Computed values

Crystal & Space group & System & Functional & Remark & Result \\
\hline
bare TiN(100) surface & - & N atom (in C9H17HfN2; bonded to 2 C and Hf, and to Ti of the surface; one of 2 alike) of the adsorbed product of the step HfCp(NMe2)3 → Hf(C5H5)(NMe2)2* + NMe2*, at a coverage of 0.86/nm² & RPBE ΔSCF on r²SCAN+rVV10 geometries & not checked against measurements; the program warned about the relaxation's electronic state; the product may have lower forms; the hole is probably overscreened in this small cell & core-level N 1s binding-energy shift (relative to N bonded to 2 C and Hf in gaseous HfCp(NMe2)3, a mean over 3 such atoms, after adding the adsorbate-free surface's work function) -1.02 eV \\
low-cristobalite SiO$_{2}$ (101) facet terminated by single silanols at 4.9/nm² & - & N atom (in a molecule with no bond to the surface; bonded to 2 C and Hf; one of 4 alike) of intact adsorbed Hf(NEtMe)4, at a coverage of 0.61/nm² & PBEsol ΔSCF on r²SCAN+rVV10 geometries & not checked against measurements; at best metastable, as a reacted form is lower & N 1s core-electron binding energy (CEBE) relative to that of N with 2 C and one Hf as bonded neighbors in the free TEMAH molecule 0.18 eV \\
bare InP(110) surface & - & N atom (in N2, which has no bond to the surface; bonded to N; one of 2 alike) of reacted N2O (split into N2 (with no bond to the surface) and O (on P)), at a coverage of 0.68/nm² & HSE06 ΔSCF on r²SCAN+rVV10 geometries & not checked against measurements; other products may be lower; less sure, as electrons probably drifted into a level that the hole pulls down; a charge-transfer final state, so the main line may lie higher & N 1s binding energy shift relative to N bonded to N in gas-phase N$_{2}$O -2.12 eV \\
wurtzite AlN & - & nearest-neighbor Sc$_\text{Al}$–V$_\text{Al}$ pair, charge -3, atom: N with 3 Al at 1.78 to 2.32 Å and 1 Sc at 1.94 Å, 1.9 Å from the defect & r²SCAN ΔSCF & such values missed their lab check & N 1s core-level binding energy shift from the defect-free crystal -2.88 eV; initial-state component of the nitrogen 1s XPS chemical shift, referenced to the defect-free host -2.64 eV; screening contribution to the N 1s binding-energy shift with respect to the pristine crystal -0.24 eV \\
hydroxylated α-Al$_{2}$O$_{3}$(0001) surface with 15.3 bridging OH groups per nm² & - & N atom (in C4H13AlN; bonded to 3 C and Al) of the adsorbed product of the step O-H* + AlH3(NEtMe2) → O-AlH2(NEtMe2)* + H2, at a coverage of 0.73/nm² & PBEsol ΔSCF on r²SCAN+rVV10 geometries & not checked against measurements; the product may have lower forms & core-level N 1s binding-energy shift (relative to N bonded to 3 C and Al in gaseous AlH3(NEtMe2)) -1.90 eV \\
bare (111)-oriented aluminum surface & - & N atom (bonded to 2 C and Si, and to Al of the surface) of intact adsorbed SiMe2(NMe2)2, at a coverage of 0.91/nm² & PBEsol ΔSCF on r²SCAN+rVV10 geometries & not checked against measurements; the hole is probably overscreened in this small cell & work-function-corrected N 1s BE shift (adsorbate-free surface Φ added) relative to N bonded to 2 C and Si in gas-phase Me2Si(NMe2)2 0.41 eV \\
clean (010)-oriented NiSi surface (Pnma convention, b shorter than a and c) & - & N atom (bonded to 2 C and Si, and to Si of the surface) of intact adsorbed SiH2(NEt2)2, at a coverage of 0.44/nm² & RPBE ΔSCF on r²SCAN+rVV10 geometries & not checked against measurements; the thin slab distorts; the surface is metastable, as it has a lower form & core-level N 1s binding-energy shift (relative to N bonded to 2 C and Si in gaseous SiH2(NEt2)2, after adding the adsorbate-free surface's work function) 0.69 eV \\
unfunctionalized (10-10) face of ZnO in the wurtzite structure & - & N atom (in C6H14N; bonded to 2 C, and to 2 Zn of the surface) of the adsorbed product of the step SiH3* → SiH2* + H* (earlier: SiH3(NiPr2) dissociates at its bond to NiPr2), at a coverage of 0.75/nm² & PBEsol ΔSCF on r²SCAN+rVV10 geometries & not checked against measurements; the product may have lower forms & ΔBE(N 1s) vs. N bonded to 2 C and Si in SiH$_{3}$(NiPr$_{2}$)(g) -0.96 eV \\
GaN(0001) with an overlayer of Al$_{2}$O$_{3}$ & - & N atom (bonded to 3 Ga at 1.87 to 1.90 Å; 2.0 Å from the defect's centre; 4.1 Å into the GaN from the interface at the Ga face (0001) of GaN) at a Ga vacancy (charge +3; 3.4 Å into the GaN from the interface at the Ga face (0001) of GaN) in a stack & HSE06 ΔSCF & atoms' shifts narrowly missed their lab check; one small model of the interface; the glass has partly ordered; includes a wider rearrangement of the stack; atoms move off their sites & N 1s BE shift (reference: mean line position inside defect-free GaN) -0.76 eV \\
Al$_{0.25}$Ga$_{0.75}$N grown pseudomorphically on GaN(0001) & - & N atom (bonded to 4 Ga at 1.95 to 2.08 Å; 3.0 Å from the defect's centre; 6.2 Å into the GaN from the interface at the N face (000-1) of GaN) at an N vacancy (charge -1; 6.2 Å into the GaN from the interface at the N face (000-1) of GaN) in a stack & r²SCAN ΔSCF on HSE06 geometries & atoms' shifts narrowly missed their lab check; one small model of the interface; the alloy is an ordered stand-in & N 1s BE shift (reference: mean line position inside defect-free GaN) -0.41 eV \\
bare cubic TaN(100), distorted & - & N atom (bonded to Ta of the surface) of adsorbed atomic N, coverage 0.65 per nm² & RPBE ΔSCF on r²SCAN+rVV10 geometries & not checked against measurements; the thin slab distorts; the surface is metastable, as it has a lower form; the slab is probably too thin, so it may be 0.4 eV off; a bond of the surface opens & shift in N 1s core ionisation energy (binding energy plus adsorbate-free surface work function) relative to nitrogen attached to 3 H in NH$_{3}$ gas -7.47 eV \\
HfO$_{2}$(-111) (monoclinic, fluorinated, F coverage 18.3 nm⁻²) & - & N atom (bonded to 2 C and Hf; one of 2 alike) of intact adsorbed HfCp(NMe2)3, at a coverage of 0.76/nm² & HSE06 ΔSCF on r²SCAN+rVV10 geometries & not checked against measurements; the surface is metastable, as it has a lower form; a bond of the surface opens & N 1s binding-energy shift relative to gas-phase HfCp(NMe2)3 (N bonded to 2 C and Hf), averaged over 3 atoms of this kind 1.38 eV \\
Ge(111) surface with each outermost Ge atom capped by one H atom & - & N atom (in C6H18HfN3; bonded to 2 C and Hf; one of 3 alike) of the adsorbed product of the step Ge-H* + Hf(NMe2)4 → Ge-Hf(NMe2)3* + HNMe2, at a coverage of 0.80/nm² & r²SCAN ΔSCF on r²SCAN+rVV10 geometries & not checked against measurements; the product may have lower forms & ΔE$_{B}$(N 1s) vs. N bonded to 2 C and 1 Hf in Hf(NMe2)4(g) 0.08 eV; initial-state contribution to the N 1s core-level shift relative to N bonded to 2 C and Hf in gas-phase Hf(NMe2)4 1.42 eV; N 1s final-state shift referenced to N bonded to 2 C and Hf in gaseous TDMAHf -1.34 eV \\
wurtzite GaN & P63mc & Al on Ga's site next to Sc on Ga's site, charge 0, atom: N with 1 Al at 1.88 Å, 2 Ga at 1.94 Å and 1 Sc at 2.07 Å, 1.9 Å from the defect & PBEsol ΔSCF on r²SCAN geometries & such values missed their lab check & N 1s core-level binding energy shift from the defect-free crystal -0.50 eV \\
Cl:Si$_{0.5}$Ge$_{0.5}$(100)-(2×1) with both atoms of every dimer singly Cl-terminated & - & N atom (in C8H24HfN4; bonded to 2 C and Hf, and to Si of the surface) of reacted Hf(NMe2)4 (turned into C8H24ClHfN4 (with Cl from the slab, on Si)), at a coverage of 0.82/nm² & HSE06 ΔSCF on r²SCAN+rVV10 geometries & not checked against measurements; one random arrangement of the alloy; other products may be lower & ΔE$_{B}$(N 1s) vs. N bonded to 2 C and 1 Hf in Hf(NMe2)4(g) 1.54 eV \\
bare (110)-oriented tungsten surface & - & N atom (bonded to H, C and N, and to W of the surface) of intact adsorbed benzotriazole, at a coverage of 0.88/nm² & RPBE ΔSCF on r²SCAN+rVV10 geometries & not checked against measurements & core-level N 1s binding-energy shift (relative to N bonded to H, C and N in gaseous benzotriazole, after adding the adsorbate-free surface's work function) -1.56 eV \\